{"formula": "Ga₅P₂As₃", "sg": "Imm2", "xc": "rSCAN", "effective mass of electrons [mₑ]": 0.08}
{"formula": "Li₉Bi₂Sb", "sg": "Immm", "xc": "vdW-DF2", "volume [A^3/atom]": 19.8}
{"formula": "Al₆N₃AsP₂", "sg": "P31m", "xc": "GGA-PBEsol", "mixing enthalpy with respect to P3m1 Al₂NP and P3m1 Al₂NAs [meV atom⁻¹]": 0.823}
{"formula": "YBiTe3", "sg": "R3m", "case": "sheet, 2 layers", "xc": "HSE06@PBE", "remark": "doubtful", "ionization energy [eV]": 6.36}
{"formula": "full-Heusler TiCo₂Sn(110) surface", "case": "4.3 Å film", "xc": "DFT-LDA", "workfunction [eV]": 4.32}
{"formula": "Sn₃N₄", "sg": "I4₁/amd", "case": "point defect In_Sn (6-fold site), 1 in 12", "experiment": "undoped Sn3N4 (γ, spinel, Fd-3m): band gap = 1.6 eV (direct, approximate)", "xc": "B3LYP", "calculated maximum gap around the Fermi energy [eV]": 1.119, "calculated HOMO-LUMO energy gap ΔE_HL [eV]": 0.000}
{"formula": "SnGe₃Te₄", "sg": "R3m", "xc": "GGA-PBEsol", "mixing enthalpy with respect to R3m GeTe and R3m SnTe [meV atom⁻¹]": 24.04}
{"formula": "ZrTiSeO5", "case": "sheet", "xc": "DFT-LDA", "remark": "doubtful", "EA [eV]": 6.22}
{"formula": "Zr3S4Se2", "sg": "C2/m", "case": "sheet, 2 layers", "xc": "DFT-LDA", "hole conductivity effective mass (directional harmonic mean) [mₑ]": 0.196}
{"formula": "TiWN", "sg": "P3m1", "xc": "SevenNet-0 (machine-learned potential)", "shear modulus (VRH average) [GPa]": 104.6, "E_Hill [GPa]": 279.4, "elastic tensor component C11 [GPa]": 416.9, "elastic tensor component C12 [GPa]": 172.8, "elastic tensor component C13 [GPa]": 217.8, "elastic tensor component C33 [GPa]": 535.7}
{"formula": "MgCdCl4", "sg": "C2/m", "case": "sheet, 2 layers", "xc": "PBE+D3", "ionization energy [eV]": 7.88}
{"formula": "ScTiBiAlO6", "sg": "R3", "xc": "SevenNet-0 (machine-learned potential)", "bulk modulus B [GPa]": 136}
{"formula": "Ti₃Co₃SiGe₂", "sg": "P6̄", "xc": "PET-OMat-S (machine-learned potential)", "bulk modulus B [GPa]": 168}
{"formula": "HgSbTe₂", "sg": "P6̄m2", "xc": "DFT-LDA", "volume [A^3/atom]": 34.9}
{"formula": "MoSiC₂(112̄0) surface", "sg": "P6₃mc", "case": "6.2 Å film", "xc": "GGA-PBEsol", "electronic density of states near the Fermi level (within about 0.2 eV) [states/eV per atom]": 0.403}
{"formula": "β-quartz GeO₂", "sg": "P6₂22", "experiment": "GeO2 (phase not stated): formation enthalpy = -580 kJ/mol, or -2.004 eV/atom (298 K)", "xc": "r²SCAN", "remark": "doubtful: it includes the strain energy of another functional's geometry", "formation energy from the elements [eV/atom]": -1.66}